Computed values

Formula  Space group  System  Method  Remark  Result
hexagonal SrIn$_{2}$  P6$_{3}$/mmc, no. 194  -  RPBE+D3  -  density of states within about 0.2 eV of the Fermi level 0.137 states/eV per atom
trigonal Sn$_{2}$Ge$_{5}$Si  P3m1, no. 156  -  DFT-r2SCAN  -  lattice constant a 4.155 Å; lattice constant c 13.62 Å
SrAl$_{4}$  -  (100)-cut slab, thickness of about 11 Å, with substitution of the outermost Al by Sn  DFT-PBEsol  -  mean distance to the nearest neighbour 2.840 Å; height between the outermost atoms 9.837 Å; distance from a replaced site to the nearest atom of the rest of the film 2.821 Å
Al<sub>4</sub>GaInN<sub>6</sub>  Cm, monoclinic  -  DFT-PBEsol  -  mean distance from Ga to its 4 nearest neighbours 1.942 Å; mean distance from In to its 4 nearest neighbours 2.107 Å
monoclinic SiGe$_{3}$O$_{8}$  C2, no. 5  -  DFT-PBE  -  calculated widest gap near the Fermi level 3.623 eV; calculated gap between filled and empty levels 3.623 eV
rhombohedral ZnGePAs  R3m, no. 160  -  revPBE+D3(BJ)  -  density of states within about 0.4 eV of the Fermi level 0.083 states/eV per atom
hexagonal InGaSSe  P$\bar{6}$m2, no. 187  point defect Pb$_{Ga}$, x_Pb = 12.5%  rVV10  -  lattice constant a 3.936 Å; lattice constant c 16.32 Å; mean distance from the doped site to its 4 nearest neighbours 2.817 Å; change in volume per atom 2.945 %
HfZrS4  C2/m  sheet, 1 layer  PBE0@PBE  -  calculated band gap 2.70 eV
rocksalt ZrN  Fm$\bar{3}$m, no. 225  neutral point defect C$_{i}$, simulation box of 32 atoms  r²SCAN+SOC  -  density of states within about 0.4 eV of the Fermi level 0.288 states/eV per atom
triclinic Mg$_{3}$Zn$_{5}$Se$_{6}$Te$_{2}$  P1, no. 1  -  DFT (LDA)  -  calculated band gap 1.17 eV
CdCl2-type NiI$_{2}$  -  2D sheet, 3 ML  PBE+D3(BJ)  not the ground state  mean distance to the nearest neighbour 2.713 Å; height between the outermost atoms 15.97 Å; mean spacing of the layers 6.472 Å
trigonal TaNb$_{2}$CN$_{2}$  P3m1, no. 156  point defect Cl$_{C}$, 1 of 4 replaced  PET-MAD-S 1.6 (machine-learned potential)  -  substitution energy 1.63 eV
orthorhombic As  Cmce, no. 64  point defect Ge$_{As}$, 1 of 24 replaced  PET-OMat-S (machine-learned potential)  doubtful: it includes the strain energy of another functional's geometry  substitution energy 0.45 eV
rutile GeO$_{2}$  -  point defect Fe$_{Ge}$, x_Fe = 25%  DFT-PBE  -  net spin moment of the cell 2.002 μB; largest spin moment on one atom 1.596 μB
orthorhombic Mg$_{5}$Al$_{2}$Zn  Amm2, no. 38  -  DFT-PBE  -  density of states within about 0.4 eV of the Fermi level 0.401 states/eV per atom; highest zone-centre vibration of the computed cell 295.9 cm⁻¹
BaSrZrTiO6  F-43m  -  DFT-PBE  -  formation energy -3.20 eV/atom
rhombohedral InBP$_{2}$  R3m, no. 160  (11$\bar{2}$0)-oriented surface, 7.4 Å thick layer  DFT-PBE  -  ionization potential 4.99 eV
rhombohedral MgAl  R$\bar{3}$m, no. 166  (10$\bar{1}$0)-oriented surface, 4.4 Å thick layer  DFT-PBEsol  -  work function 3.92 eV
MnFe2CoNi2  P2/m  (001) surface, 6.1 Å film  LDA (VWN)  doubtful: it includes the strain energy of another functional's geometry  surface energy 2.42 J/m2
monoclinic BiSbSeTe$_{2}$  Pm, no. 6  -  PET-OMat-S+D3(BJ) (machine-learned potential)  -  formation energy -0.23 eV/atom
tetragonal Zr$_{2}$TaC$_{2}$N  I4/mmm, no. 139  neutral point defect Vac$_{N}$, 30-atom supercell, elemental reference states  MS2  doubtful: it includes the strain energy of another functional's geometry  formation energy 2.16 eV
InGaAlP3  Cm  (010) surface, 6.0 Å film  DFT-PBE  -  surface energy 0.77 J/m2
trigonal SnGe$_{6}$Si  P3m1, no. 156  point defect Al$_{Si}$, 1 of 4 replaced  SevenNet-l3i5 (machine-learned potential)  -  substitution energy -0.04 eV
AlN  -  2D sheet  DFT-HSE06  -  ionization potential 6.13 eV